DFT results

HSE06 gives lead at the indium position in InAlP2 (P-4m2, tetragonal) a shortest Pb–P bond length, q = +1 of 2.58 Å, a lead displacement from the lattice site in the +1 charge state of 0.00 Å, a shortest Pb–P bond length, q = 0 of 2.68 Å, a lead displacement from the lattice site in the 0 charge state of 0.01 Å, a shortest Pb–P bond length, q = -1 of 2.75 Å and a lead displacement from the lattice site in the -1 charge state of 0.03 Å.